Computed values

[GGA-PBE] chalcopyrite AlCuSe2: unit-cell parameter a = 5.652 Å, lattice parameter c = 11.16 Å [expt.: a = 5.617, c = 10.92 Å (chalcopyrite, 298 K)]
[GGA-PBE] tantalum titanium carbide (Ta2TiC3) (Immm, orthorhombic): unit-cell parameter a = 3.136 Å, unit-cell parameter b = 4.437 Å, lattice parameter c = 9.407 Å, mass per unit volume = 11.31 g cm⁻³, mean nearest-neighbour (NN) spacing = 2.205 Å, separation of the closest pair of atoms = 2.202 Å